{"compound": "Ti3NbGe8", "space_group": "C222", "system": "Zr substituting for Ti (site 2 of 2), 1 in 6", "method": "DFT (PBEsol)", "near-Fermi-level density of states (DOS, window half-width ≈ 0.4 eV) [states/eV per atom]": 0.319}
{"compound": "Fe₉Co₂Pt", "space_group": "P4/mmm, tetragonal", "system": "Ni on the Co site (Ni_Co), 1 of 4 replaced", "method": "DFT (r2SCAN)", "near-Fermi-level density of states (DOS, window half-width ≈ 0.4 eV) [states/eV per atom]": 0.487, "near-E_F spin polarization [%]": -46.51, "total magnetization of the cell [μB]": 57.14, "largest on-site spin moment [μB]": 2.943}
{"compound": "SmCoSi₃", "space_group": "Fmm2, orthorhombic", "system": "Sr on the Sm site (Sr_Sm), 1 of 6 replaced", "method": "DFT (PBEsol)", "near-Fermi-level density of states (DOS, window half-width ≈ 0.4 eV) [states/eV per atom]": 1.368, "near-E_F spin polarization [%]": 15.38, "total magnetization of the cell [μB]": 5.441, "largest on-site spin moment [μB]": 5.420}
{"compound": "Ti₃RhZn₂", "space_group": "P4mm, tetragonal", "system": "Li on the Zn site (Li_Zn) (next to 1 Rh, 9 Ti and 4 Zn), 1 of 8 replaced", "method": "hybrid DFT (HSE06)", "near-Fermi-level density of states (DOS, window half-width ≈ 0.4 eV) [states/eV per atom]": 0.452}
{"compound": "ScPdNi₄", "space_group": "F4̄3m, cubic", "system": "Zr on the Sc site (Zr_Sc), 1 of 4 replaced", "method": "DFT (r2SCAN)", "near-Fermi-level density of states (DOS, window half-width ≈ 0.4 eV) [states/eV per atom]": 1.127}
{"compound": "Ca₃Au₄Ge₂", "space_group": "C2/m, monoclinic", "system": "neutral Ge vacancy (V_Ge), 36-atom simulation cell", "method": "DFT (r2SCAN)", "near-Fermi-level density of states (DOS, window half-width ≈ 0.4 eV) [states/eV per atom]": 0.417}
{"compound": "Hf₃AlN", "space_group": "Cmcm, orthorhombic", "system": "Ru on the Hf site (Ru_Hf) (15-fold site), 1 of 18 replaced", "method": "HISS", "near-Fermi-level density of states (DOS, window half-width ≈ 0.4 eV) [states/eV per atom]": 0.349}
{"compound": "Sc₃In₂Se₆", "space_group": "C2/m, monoclinic", "method": "r2SCAN+SOC", "near-Fermi-level density of states (DOS, window half-width ≈ 0.4 eV) [states/eV per atom]": 0.251}
{"compound": "Ti2WCu", "space_group": "P4/mmm", "method": "DFT (r2SCAN)", "near-Fermi-level density of states (DOS, window half-width ≈ 0.4 eV) [states/eV per atom]": 0.946}
{"compound": "Ni2CuAl3", "space_group": "P21/m", "system": "neutral O interstitial, 24-atom cell", "method": "HISS", "near-Fermi-level density of states (DOS, window half-width ≈ 0.4 eV) [states/eV per atom]": 0.199}
{"compound": "Co₂AlSi₂", "space_group": "P3̄m1, trigonal", "system": "Sc on the Al site (Sc_Al), 1 of 9 replaced", "method": "HSE12s", "near-Fermi-level density of states (DOS, window half-width ≈ 0.4 eV) [states/eV per atom]": 0.242}
{"compound": "V₆PtAl", "space_group": "Pm3̄, cubic", "system": "neutral Al-on-Pt antisite defect (Al_Pt), 32-atom simulation cell", "method": "DFT (PBEsol)", "near-Fermi-level density of states (DOS, window half-width ≈ 0.4 eV) [states/eV per atom]": 1.162}
{"compound": "TaTi2SnSe8", "space_group": "P3m1", "system": "Bi substituting for Ti (site 2 of 2), 16.7% Bi", "method": "r2SCAN+D3(BJ)", "near-Fermi-level density of states (DOS, window half-width ≈ 0.4 eV) [states/eV per atom]": 0.313}
{"compound": "Al3BN2P2", "space_group": "P3m1", "method": "DFT-LDA", "near-Fermi-level density of states (DOS, window half-width ≈ 0.4 eV) [states/eV per atom]": 0.073}
{"compound": "SrCoGe₂", "space_group": "R3̄m, rhombohedral", "system": "neutral Sr vacancy (V_Sr), 32-atom simulation cell", "method": "DFT (r2SCAN)", "near-Fermi-level density of states (DOS, window half-width ≈ 0.4 eV) [states/eV per atom]": 0.482, "near-E_F spin polarization [%]": -34.75, "largest on-site spin moment [μB]": 1.172}
{"compound": "HfMo₃Se₂Te₆", "space_group": "P3m1, trigonal", "system": "Sb on the Te site (Sb_Te) (site 6 of 6), 1 of 24 replaced", "method": "r2SCAN+rVV10", "near-Fermi-level density of states (DOS, window half-width ≈ 0.4 eV) [states/eV per atom]": 0.225}